Simulation summary

DFT (r2SCAN) gives an O atom (bonded to 3 Ga; 2.80 Å from the defect) at an O vacancy (charge 0; the missing O was bonded to 2 In, 1 Ga and 1 Zn; nearest metals Ga at 1.4 Å, In at 2.0 Å, Zn at 2.5 Å, In at 2.7 Å and Zn at 3.2 Å) in amorphous InGaZnO₄ (a-InGaZnO₄) (remark: such values missed their lab check; a learned potential made the glass) a quadrupole coupling C_Q of ¹⁷O of 5.08 MHz and a field-gradient asymmetry η of 0.46.
DFT (r2SCAN) gives an O atom (bonded to 3 In and 1 Zn at 2.00 to 2.24 Å) in In-Ga-Zn oxide (amorphous, 3:1:2 metal atomic ratio) (pristine structure from quench run 1) (remark: such values missed their lab check; a learned potential made the glass) a quadrupole coupling C_Q of ¹⁷O of 1.70 MHz and a field-gradient asymmetry η of 0.74.